trigonal Sr3RuFe2O9 [P-3m1, trigonal], -1% biaxial strain in the (11-20) plane by PBEsol → net moment 0.64 μB per atom
monoclinic Sn2MnTe4 [C2/m, monoclinic], spins parallel by optB86b-vdW → net moment 0.52 μB per atom
CrAs2Se6 [R3] by rev-vdW-DF2 → net moment 0.23 μB per atom
trigonal Rh2Ni [P-3m1, trigonal] by PBEsol → net moment 0.18 μB per atom